{"compound": "cubic silver(I) arsenate (Ag₃AsO₄)", "space_group": "P-43n", "method": "PBEsol", "electronic density of states near the Fermi level (within about 0.4 eV) [states/eV per atom]": 0.322}
{"compound": "ZrMoGe", "space_group": "Pnma", "system": "(100) surface, 7.0 Å film", "method": "PBEsol", "work function Φ [eV]": 3.09}
{"compound": "monoclinic In₂TiF₆(010) surface", "space_group": "C2/m", "system": "slab thickness = 15.0 Å", "method": "HSEsol", "calculated band gap [eV]": 2.34}
{"compound": "LaPd4Sn2", "space_group": "P42/mnm", "system": "(001) surface, 6.3 Å film", "method": "rev-vdW-DF2", "calculated band gap [eV]": 0.00}
{"compound": "Na2CdSiSe4", "space_group": "I-4", "method": "PET-MAD-S 1.6 (machine-learned potential)", "cell volume per atom [Å3/atom]": 27.8}
{"compound": "monoclinic ZrTiV₂Mo₄N₈", "space_group": "C2/m", "method": "PET-OMat-S (machine-learned potential)", "E_f [eV atom⁻¹]": -0.86}
{"compound": "orthorhombic zirconium pyrophosphate (ZrP₂O₇)", "space_group": "Pnnm", "system": "(001) surface plane, slab thickness = 10.9 Å", "method": "r²SCAN", "surface energy σ [J/m2]": 1.19}
{"compound": "orthorhombic TlInCdGeSe₄", "space_group": "I222", "method": "LDA", "cell volume per atom [Å3/atom]": 24.7}
{"compound": "CaAu3Zn3", "space_group": "P63/m", "system": "(0001) surface, 10.5 Å film", "method": "HSE06", "work function Φ [eV]": 3.19}
{"compound": "tetragonal Mg₂Sn₅(100) surface", "space_group": "P4/mbm", "system": "slab thickness = 10.4 Å", "method": "LDA", "calculated band gap [eV]": 0.00}
{"compound": "Mn3Ge", "space_group": "P63/mmc", "system": "(0001) surface, 6.2 Å film", "method": "r²SCAN", "net magnetic moment μ [μB per atom]": 2.21}
{"compound": "hexagonal Zr₅Ge₄", "space_group": "P6₃/mcm", "system": "neutral point defect v_Ge (8-fold site), 36 atoms per supercell", "method": "r²SCAN", "average outward movement of the atoms coordinating the defect site [Å]": -0.043, "maximum displacement of a host atom from its unrelaxed position [Å]": 0.053}
{"compound": "monoclinic Sn₃Se₃S", "space_group": "P2₁/m", "method": "rVV10", "remark": "without LO-TO splitting", "highest optical phonon frequency at Γ [cm⁻¹]": 246}
{"compound": "tetragonal Al₇P₂As₅", "space_group": "I-4m2", "system": "point defect Zn_Al (site 2 of 4), 1 out of 14", "method": "r²SCAN", "substitution energy [eV]": 1.56}
{"compound": "monoclinic Bi₅SbS₃Te₆", "space_group": "Cm", "method": "rVV10", "calculated band gap [eV]": 0.35}
{"compound": "orthorhombic SrNiGe₂(100) surface", "space_group": "Cmmm", "system": "slab thickness = 6.2 Å", "method": "HSEsol", "electronic density of states near the Fermi level (within about 0.2 eV) [states/eV per atom]": 0.380}
{"compound": "orthorhombic YRhPt", "space_group": "Imma", "system": "neutral point defect v_Rh, 36 atoms per supercell", "method": "PBEsol", "remark": "doubtful: it relaxed to a cell whose proportions differ from the given one's by over 8%", "electronic density of states near the Fermi level (within about 0.4 eV) [states/eV per atom]": 0.739}
{"compound": "MgHgS2", "space_group": "R-3m", "system": "neutral S interstitial, 28-atom cell", "method": "DD-r2SCANH", "calculated maximum bandgap in the neighbourhood of the Fermi energy [eV]": 2.433, "calculated E_gap (HOMO-LUMO) [eV]": 2.433}
{"compound": "cubic barium hexaboride (BaB₆)", "space_group": "Pm-3m", "system": "point defect Cl_B, x_Cl = 4.17%", "method": "r²SCAN", "calculated E_gap (HOMO-LUMO) [eV]": 0.000}
{"compound": "monoclinic Ba₃Pd₂Ge₄(110) surface", "space_group": "C2/m", "system": "slab thickness = 7.9 Å", "method": "r²SCAN", "electronic density of states near the Fermi level (within about 0.2 eV) [states/eV per atom]": 0.654}
{"compound": "Ag4TiTe4", "space_group": "I-42m", "method": "PBEsol", "me* [m₀]": 0.99}
{"compound": "tetragonal lanthanum antimonide (LaSb)", "space_group": "P4/mmm", "system": "(110) surface plane, slab thickness = 8.8 Å", "method": "r2SCAN+rVV10", "remark": "doubtful: it includes the strain energy of another functional's geometry", "surface energy σ [J/m2]": 0.87}
{"compound": "rhombohedral Cd₄Zn₃Te₇", "space_group": "R3m", "system": "point defect In_Cd (site 1 of 4), 1 out of 12", "method": "r2SCAN+D4", "remark": "doubtful: it includes the strain energy of another functional's geometry", "substitution energy [eV]": 1.09}
{"compound": "tetragonal Hf₂Au₃Cu(110) surface", "space_group": "P4mm", "system": "slab thickness = 4.9 Å", "method": "r2SCAN+rVV10", "remark": "doubtful", "electronic density of states near the Fermi level (within about 0.2 eV) [states/eV per atom]": 0.299}
{"compound": "trigonal MgZn₅S₃Te₃", "space_group": "P3m1", "system": "neutral point defect v_S (site 1 of 3), 36 atoms per supercell", "method": "r²SCAN", "calculated maximum bandgap in the neighbourhood of the Fermi energy [eV]": 0.917, "calculated E_gap (HOMO-LUMO) [eV]": 0.917}
{"compound": "hexagonal Ni₃AuIn₂", "space_group": "P-6m2", "system": "neutral point defect In_Ni, 36 atoms per supercell, pure elements as reference", "method": "r²SCAN", "E_f [eV]": 0.44}
{"compound": "Ti3Fe2Al", "space_group": "P4/mmm", "method": "r²SCAN", "lattice parameter a [Å]": 2.938, "c-axis length [Å]": 9.584, "density [g cm⁻³]": 5.665, "mean distance to the closest neighbouring atom [Å]": 2.584, "minimum interatomic distance [Å]": 2.543}
{"compound": "monoclinic Cs₂MoO₂S₂(001) surface", "space_group": "C2/c", "system": "slab thickness = 4.4 Å", "method": "LDA", "surface energy σ [J/m2]": 0.26}
{"compound": "orthorhombic Al₅As₂P₂Sb", "space_group": "Imm2", "method": "LDA", "calculated band gap [eV]": 0.74}
{"compound": "orthorhombic K₂AuCoO₄(010) surface", "space_group": "Amm2", "system": "slab thickness = 6.6 Å", "method": "r²SCAN", "conduction band minimum below the vacuum level [eV]": 3.21}
{"compound": "FrTl2Cl3", "space_group": "I4/mmm", "system": "(100) surface, 7.0 Å film", "method": "mBEEF", "remark": "doubtful: it includes the strain energy of another functional's geometry", "surface energy σ [J/m2]": 0.21}
{"compound": "Mo2GaC", "space_group": "R3m", "method": "SevenNet-l3i5 (machine-learned potential)", "cell volume per atom [Å3/atom]": 13.5}